Calculated properties

Task: estimate the LDA on r2SCAN+rVV10 geometries result for a self-supporting (101)-cut sheet of tetragonal anatase (I41/amd) TiO₂ made up of 6 layers of cations (2×1, bare, 2 In for Ti and 1 O vacancy per cell (39 Å²), dopants in the cation layer just beneath the outermost one) (remark: the same calculation in r2SCAN+rVV10 missed its lab check).
Answer: E_seg of In from mid-film, negative = favorable 0.007 eV per In